DFT results

the Si–O cleavage reaction SiF$_3$–OSn(OH)$_3$ + F⁻ in water (tin silicate cluster model) (3 added explicit waters, c(etchant) = 1 mol/L, along the associative path) was studied in PBE0-D3(BJ)/SMD//B3LYP-D4 (remark: this method missed its lab check; includes the metal's uptake of water; the metal may hold too few waters; forms with a further bridge, which can be much lower, were left out), where its Gibbs energy of the third intermediate relative to the separated reactants (adduct, 25 °C) equals -54.5 kJ/mol, its Gibbs energy of the fourth intermediate relative to the separated reactants (adduct, 25 °C) equals -52.5 kJ/mol, its Gibbs energy of the fifth transition state relative to the separated reactants (Si-O breaks, 25 °C) equals -24.0 kJ/mol and its Gibbs energy of the product complex relative to the separated reactants (25 °C) equals -39.7 kJ/mol.
Within r2SCAN+rVV10 on rescaled r2SCAN geometries, a H$_\text{i}$ center in Ti$_3$SiC$_2$ (P6$_3$/mmc) (p(H$_2$) = 1 bar, compound formation neglected) (remark: not checked against measurements) is found to have a log10 of the solubility in H atoms per host atom (100 °C) of -8.0, a log10 of the solubility in H atoms per host atom (400 °C) of -6.0 and a log10 of the solubility in H atoms per host atom (800 °C) of -5.0.
A Ga atom (bonded to 4 O; 2.71 Å from the defect) at interstitial H (charge -1; as a hydroxyl; nearest metals Zn at 2.5 Å, Ga at 2.5 Å, Zn at 2.6 Å, Ga at 2.7 Å and Zn at 2.8 Å) in amorphous gallium zinc oxide with an atomic Ga:Zn ratio of 1:2 was studied in r²SCAN (remark: not checked against measurements; a learned potential made the glass; it may ionize in a larger cell; metals trap two of the electrons, and in HSE06 such forms are almost never as stable as charge +1; without the cell's charged background, about 0.2 eV higher per unit of positive charge; with the core hole its sign may differ), where its initial-state Ga 1s binding-energy shift (relative to its element's mean in the defect-free film) equals -0.07 eV and its initial-state Ga 1s binding-energy shift (relative to the same atom without the defect) equals -0.23 eV.
the surface step HCl_ads → Cl_ads + H_ads on NbSi$_2$(10$\bar{1}$2) (Si-terminated) with 3.9 SiCl per nm² preadsorbed (1.53 nm² of surface per periodic cell) was studied in rev-vdW-DF2 (remark: this method missed its lab check on clean surfaces' barriers), where its activation barrier from the adsorbed reactant equals 0.25 eV, its reverse activation barrier from the separately adsorbed products equals 1.08 eV and its energy of the transition state relative to the gas-phase reactant equals -0.03 eV.
AlH$_2$Cl adsorbed on Al-terminated D023-ZrAl$_3$(110) was studied in detailed balance with unit sticking on RPBE//rev-vdW-DF2 (remark: the same calculation in rev-vdW-DF2 missed its lab check on binding energies), where its log10 of the desorption rate constant in s⁻¹ (200 °C) equals -0.3, its log10 of the desorption rate constant in s⁻¹ (300 °C) equals 2.7 and its log10 of the desorption rate constant in s⁻¹ (400 °C) equals 4.7.
OH⁻ attack on a ScF$_2$(H$_2$O)-OSc(OH)$_2$(H$_2$O) cluster representing Sc$_2$O$_3$ with Sc–O bond rupture in aqueous medium (reactants plus 3 explicit H2O, etchant conc. 1 M, hydrolysis route) was studied in PBE0-D3(BJ)/SMD//B3LYP-D4 (remark: this method missed its lab check; the change with temperature is unreliable; the metal has fewer neighbors than in many solids, so may react far more easily than its film; the metal may hold too few waters; ωB97M-V's barriers on metals are below measured ones; forms with a further bridge, which can be much lower, were left out), where its log10 of the Eyring rate per bond in s⁻¹ (80 °C, 1 mol/L of etchant) equals 6.9.
An O atom (neighbours Ga at 1.99 Å (which has 5 O), In at 2.09 Å (4 O), In at 2.15 Å (5 O), In at 2.65 Å (6 O)) in amorphous indium gallium oxide with an atomic In:Ga ratio of 2:1 (1 eV broadening applied, energies calibrated with the experimental ZnO peak, for defect-free quenched realization 4 after reorganising to a lower-energy structure) was studied in r2SCAN with a full core hole (remark: not checked against measurements; a learned potential made the glass), where its peak cross-section of the O K-edge absorption (1st of 2 peaks) equals 0.70 Mb and its peak cross-section of the O K-edge absorption (2nd of 2 peaks) equals 0.82 Mb.
The N$_\text{C}$–Sn$_\text{C}$ center in cubic diamond (C) (charge -1, atom: C with 3 C at 1.48 to 1.54 Å and 1 Sn at 2.32 Å, 2.2 Å from the defect) was studied in r2SCAN ΔSCF (remark: such values missed their lab check; one k-point can split like atoms by about 0.3 eV), where its core-level C 1s binding-energy shift (relative to the perfect crystal) equals -3.73 eV, its initial-state part of the C 1s shift (relative to the perfect crystal) equals -3.31 eV and its final-state (screening) part of the C 1s shift (relative to the perfect crystal) equals -0.42 eV.
A C atom (in C4H10AlO; bonded to H, O and 2 C) of the adsorbed product of the step Si-H* + AlMe2(OiPr) → Si-AlMe(OiPr)* + CH4 on Si$_{0.5}$Ge$_{0.5}$(100)-(2×1) slab whose dimer atoms each carry one H (surface concentration Γ = 0.82 nm⁻²) was studied in HSE06 ΔSCF on r2SCAN+rVV10 geometries (remark: not checked against measurements; one random arrangement of the alloy; the product may have lower forms), where its core-level C 1s binding-energy shift (relative to C bonded to H, O and 2 C in gaseous AlMe2(OiPr)) equals -1.06 eV.
cubic SrTiO$_3$ (Pm-3m) with a 12.5% Ge fraction on the Ti sublattice (2.1×10²¹ cm⁻³) (neutral dopants arranged periodically, fixed undoped r2SCAN cell, without spin-orbit interaction) was studied in r²SCAN (remark: not checked against measurements), where its shift of the valence band edge on doping (aligned at the host's cores) equals 0.026 eV, its spectral weight kept by the valence band edge equals 100 %, its share of the valence band edge on Ge equals 0.0 %, its shift of the conduction band edge on doping (aligned at the host's cores) equals 0.059 eV, its spectral weight kept by the conduction band edge equals 67 % and its share of the conduction band edge on Ge equals 0.0 %.
Within optB88-vdW//rev-vdW-DF2, Al(CH$_3$)$_3$* on Al$_3$Ti(110) (Al-terminated) with 10.0 Cl per nm² pre-adsorbed (1.4 nm² of surface per periodic cell) (remark: the same calculation in rev-vdW-DF2 missed its lab check on clean surfaces; the surface itself rearranges; the layer has a lower arrangement that the search missed; may include a further rebuilding of the surface) is found to have an adsorption energy (negative if bound) of -0.72 eV.
Within PBEsol on HSE06 geometries, the Cl$_\text{O}$–Y$_\text{Zr}$ center in monoclinic ZrO$_2$ (P2$_1$/c) (charge -1, spin 1/2, on the O site with 3 Zr at a mean 2.09 Å, about C1 symmetry, nucleus: Zr with 6 O at 2.09 to 2.29 Å and 1 Cl at 2.46 Å, with the most spin) (remark: hardly checked against measurements for such a metal; much of the isotropic part may be the PAW potential's error; the isotropic part is numerically unsure by about 3 MHz; the orbital term is left out, and may be large; the isotropic part lacks core polarization) is found to have an isotropic ⁹¹Zr hyperfine coupling a of 32.7 MHz.